Computed values

Within r2SCAN, interstitial C at the coincidence interface of Si-terminated CoSi2(111) with bcc Ta(110) (most stable interstitial site, one solute atom per 1.22 nm², matched at 5:8 surface cells, rotated by 24.7°, Ta strained by 0.5% and -1.5%) (remark: not checked against measurements; an idealized interface, with no sites tried inside the Ta; it's nearly two separate defects in one place) is found to have a segregation energy from its most stable form, which pushes one Co off its site into an interstice, in bulk CoSi2 (negative if bound) of -3.02 eV.
N interstitial at the coincidence-site interface between Si-terminated CoSi₂(111) and Ta-terminated WC-type TaN(0001) (one solute atom per 0.86 nm², matched at 7:12 surface cells, rotated by 10.9°, TaN strained by -2.2% and -2.2%) was studied in PBEsol (remark: not checked against measurements; an idealized interface, with no sites tried inside the TaN), where its segregation energy from its most stable form, which pushes one Co off its site into an interstice, in bulk CoSi2 (negative if bound) (most stable site) equals -2.18 eV.